Simulation summary

Compound & Space group & System & lab value & Method & Remark & Result \\
\hline
AlInO$_{3}$ & R32, No. 155 & - & - & DFT (LDA) & - & mean electron effective mass 0.28 electron masses \\
HfTiCO & R3m, No. 160 & - & - & SevenNet-l3i5 (machine-learned potential) & - & lowest optical phonon at the zone centre (negative if imaginary) 158.2 cm⁻¹ \\
AgSi$_{4}$ & Fmmm, No. 69 & - & - & PET-MAD-S 1.6 (machine-learned potential) & - & formation energy 0.38 eV per atom \\
VGaO$_{4}$ & Cmmm, No. 65 & - & - & DFT (LDA) & - & mean electron effective mass 0.72 electron masses \\
cubic perovskite SnBaO$_{3}$ & - & - & longitudinal speed of sound 6373 m/s (cubic, ceramic, ultrasonic pulse-echo), transverse speed of sound 3814 m/s (cubic, ceramic, about 95% dense, ultrasonic pulse-echo), Debye temperature 522 K (ceramic, from elastic constants, 95% dense, ultrasonic pulse-echo) & DFT-PBE & - & longitudinal speed of sound in a polycrystal 6.051 km/s; transverse speed of sound in a polycrystal 3.596 km/s; elastic Debye temperature 484.0 K \\
K$_{3}$Cl$_{2}$I & P$\bar{6}$m2, No. 187 & at 4 GPa & - & HSEsol & - & calculated smallest direct gap 4.508 eV \\
HgSiN$_{2}$ & P3m1, No. 156 & - & - & DFT-PBE & without LO-TO splitting & highest zone-center phonon frequency 1021 cm⁻¹ \\
HfWV$_{2}$N$_{4}$ & P3m1, No. 156 & - & - & PET-OMat-S (machine-learned potential) & without LO-TO splitting & highest zone-center phonon frequency 640 cm⁻¹ \\